First-principles data

compound & space group & functional & calculated E_g (with SOC) [eV] \\
\hline
Hf4SnTe5 & C2/m, monoclinic & HSE06 & 0.00 \\